First-principles data

| compound | space group | functional | result | experiment |
|---|---|---|---|---|
| tetragonal Pb2Sb2O7 (Naples yellow) | No. 109 | DFT (r2SCAN) | density 8.40 g/cm³; energy above competing phases 87 meV/atom; cohesive energy 4.20 eV/atom; states at Fermi level 0.28 per eV per atom | - |
| tetragonal CuBe2GaSe4 | No. 82 | r2SCAN+rVV10 | density 5.07 g/cm³; energy above competing phases 17 meV/atom; cohesive energy 3.95 eV/atom | - |
| orthorhombic InP8N14 | No. 25 | hybrid DFT (HSE06) | density 3.14 g/cm³; energy above competing phases -1 meV/atom | - |
| hexagonal KI (potassium iodide) | No. 194 | r2SCAN+rVV10 | density 2.56 g/cm³; cohesive energy 2.79 eV/atom | KI (Fm-3m): cohesive energy 2.7 eV per atom; KI (NaCl type, Fm-3m): density 3.12 g/cm³ |
| orthorhombic Zr4Mo3Re3Tc2 | No. 38 | DFT (r2SCAN) | density 11.03 g/cm³; energy above competing phases 28 meV/atom; cohesive energy 6.47 eV/atom; states at Fermi level 0.95 per eV per atom | - |
| triclinic ordered Sn0.5Si0.5O2 | No. 2 | DFT (r2SCAN) | density 4.94 g/cm³; energy above competing phases 93 meV/atom; cohesive energy 5.57 eV/atom | - |
| hexagonal HfTaP2 | No. 194 | DFT (r2SCAN) | density 10.38 g/cm³; energy above competing phases 319 meV/atom; cohesive energy 6.19 eV/atom; states at Fermi level 0.53 per eV per atom | - |
| calcite-type indium orthoborate | No. 167 | DFT (r2SCAN) | density 5.49 g/cm³; energy above competing phases -90 meV/atom; cohesive energy 5.71 eV/atom | - |